Sn at the (10-13)[1-210] symmetric tilt grain boundary in hcp Ru, one solute atom per 0.67 nm²
functional: r2SCAN meta-GGA
remark: only its sign was checked against measurements; the host has moments that may be an artifact
Rice-Wang change in the work of separation per solute atom (negative if embrittling) (solute left where the cleavage finds it): -2.00 eV
change in the work of separation per area (solute left where the cleavage finds it): -0.48 J/m²

zinc-blende ZnS (F-43m, no. 216), (Al_Zn + v_Zn) complex, charge -1, Cs symmetry, local vibrational mode: the highest of 5 found about its light atoms, mainly a stretch of S-Al
functional: HSE06 at r²SCAN's lattice
remark: the defect has a further local mode, which wasn't calculated
harmonic wavenumber (64-site cell, one k-point): 485 cm-1

WSe2, recoiling Se atom, 2H polytype, bonded to 3 W, 150-atom cell at 0 K, at r2SCAN+rVV10's lattice, kicked about 3° off [10-10], 65° from pointing at a bonded neighbour, on a line that passes 1.5 Å from the W atom 3.9 Å ahead, one trajectory after a recoil of 51.4 eV
functional: r²SCAN molecular dynamics
kinetic energy of the struck atom (at 6.06 fs): 49.22 eV
kinetic energy of the struck atom (at 8.12 fs): 47.77 eV
kinetic energy of the struck atom (at 12.34 fs): 44.00 eV
kinetic energy of the struck atom (at 19.1 fs): 35.40 eV
kinetic energy of the struck atom (at 27.01 fs): 23.42 eV
kinetic energy of the struck atom (at 41.42 fs): 18.92 eV

cleavage of the In–Sb bond by H3PO4 in water for the In(OH)2(H2O)-SbH2 cluster model of InSb, 3 additional explicit waters, etchant concentration 1 mol/L, via initial coordination of the entering group to the metal
functional: LC-ωPBE-D3(BJ)/SMD//B3LYP-D4
remark: this method missed its lab check; includes the metal's uptake of water; the metal may hold too few waters
Gibbs energy of the product complex relative to the separated reactants (25 °C): -16.1 kJ/mol